Calculated properties

crystal; symmetry; case; theory; remark; Si-29 contact hyperfine constant [MHz]; ²⁹Si dipolar hyperfine coupling T (A∥ = a_iso + 2T) [MHz]
diamond cubic Si; Fd-3m; Ge on Si's site next to interstitial C, charge -1, spin 1/2, about Cs symmetry, nucleus: Si with 4 Si at 2.36 to 2.43 Å, 5.72 Å from the atom with the most spin; r2SCAN on HSE06 geometries; the isotropic part lacks core polarization; -73.8; -3.85